Experiment gives Ba(ClO3)2·H2O (C2/c) a formation enthalpy of -1066 kJ/mol for Ba(ClO3)2(H2O), or -0.9207 eV/atom (298 K). r2SCAN+rVV10 predicts that Ba(ClO3)2·H2O in C2/c has a formation energy of -0.98 eV atom⁻¹. r2SCAN+rVV10 predicts that wurtzite-derived Zn₂PN₃ has a V/N of 10.4 Å3/atom. G0W0@r2SCAN gives monazite-type LaAsO₄ in P2₁/c a bandgap calculated with G0W0 of 7.35 eV. DFT-PBEsol gives a dilute Mn solute in CoNi3Si4 in Pm a Co-site substitutional solution enthalpy of Mn of -0.35 eV, a solution energy of Mn on the Co site at saturation of 0.38 eV and a Mn_Co defect relaxation volume ΔV_rel of 1.3 Å^3. DFT-PBEsol predicts that CuSi(017) in Immm has an electron work function of 4.56 eV. When CaB6 (Pm-3m) is measured, the formation enthalpy is -28.6 kcal/mol, or -0.177 eV/atom (298 K). DFT-r2SCAN gives CaB₆ in Pm3̄m a formation energy of -0.48 eV atom⁻¹. r2SCAN+rVV10 gives La16Pd15AuSb32 in I-42m a density of 8.01 g/cm3, a formation energy with respect to competing phases of 14 meV per atom, a cohesive energy per atom of 4.54 eV atom⁻¹ and a density of states at the Fermi energy of 0.61 per eV per atom. r2SCAN+U+rVV10 predicts that ZnMn₂O₆ in P3̄1m has a formation energy of -1.46 eV atom⁻¹.